Computed values

interstitial hydrogen in an a-HfO2 stack contacted on both sides by TiN(111) electrodes, with an O excess of 5.2 nm⁻² (interface #1, 0.9 Å from the electrode's outermost atomic layer, 8.6×10¹³/cm²) was studied in HSE (remark: one site in one model; run without spin), where its electron transfer to the electrode from the defect (QTAIM/Bader), number of electrons equals -0.28 and its q_B(H), the net Bader charge equals -0.66 e.
an O vacancy in a TiN(111)/orthorhombic Hf0.5Zr0.5O2/TiN(111) stack with 5.6 extra O atoms per nm² (sheet concentration of 6.3×10¹³ cm⁻² in orthorhombic-phase Hf0.5Zr0.5O2, 3.9 Å from the electrode's outer atomic plane at interface 1, site with bonds to 2 Hf and 1 Zr) was studied in LAK (remark: one site in one model), where its electron transfer to the electrode from the defect (QTAIM/Bader), number of electrons equals -0.39.
Within r²SCAN, F interstitial in a TiN(001)/monoclinic ZrO2(010)/TiN(001) stack (interface #1, 1.9 Å from the electrode's outermost atomic layer, 9.2×10¹³/cm²) (remark: one site in one model; the defect moves or rebonds away from this site) is found to have an electron transfer to the electrode from the defect (QTAIM/Bader), number of electrons of -0.41, a distance from the F atom to its nearest bonded neighbour, Ti of 2.04 angstrom and a q_B(F), the net Bader charge of -0.80 e.
Within LAK, interstitial O in a stack of amorphous HfO2 between W(110) electrodes (1.2 Å from the electrode's outer plane at interface 1, 8.8×10¹³ per cm²) (remark: one site in one model) is found to have an electron transfer to the electrode from the defect (QTAIM/Bader), number of electrons of -1.12 and a q_B(O), the net Bader charge of -1.30 e.